DFT results

Task: estimate the DFT-LDA result for the (110) surface of MnFeB8 [P2/m] (10.0 Å film) (remark: doubtful: it includes the strain energy of another functional's geometry).
Answer: surface formation energy 2.03 J/m2

Task: estimate the r2SCAN meta-GGA result for the (010) surface of MoAl2 [Cmmm] (18.2 Å film) (remark: doubtful: it includes the strain energy of another functional's geometry).
Answer: surface formation energy 2.01 J/m2